Simulation summary

LDA run on CsNaHgTe2 in No. 119 finished: theoretical bandgap = 0.34 eV
PBEsol run on MgScCu2Ga2 in No. 164, neutral Mg-on-Cu antisite, supercell of 36 atoms finished: DOS within ~0.4 eV of E_F = 0.403 states/eV per atom
r2SCAN run on Mn2RuSn in F-43m, (110) surface, 6.4 Å film finished: DOS within ~0.2 eV of E_F = 0.698 states/eV per atom, spin polarization P close to the Fermi level = 16.80 %, maximum site-projected spin moment = 3.909 Bohr magnetons
PET-MAD-S 1.6 (machine-learned potential) run on TaMo3Se6Te2 in No. 8, neutral Te-on-Mo antisite (site 1 of 3), relative to the pure elements, supercell of 24 atoms (remark: doubtful: it includes the strain energy of another functional's geometry) finished: formation energy = 4.57 eV